Task: estimate the DFT-PBEsol result for Ga7P4Sb3 (space group Cm, No. 8) (Cm ordered phase, 33% dissimilar pairs) (remark: doubtful: it includes the strain energy of another functional's geometry).
Answer: energy relative to the Cm ordering with 52% unlike pairs 1.357 meV per atom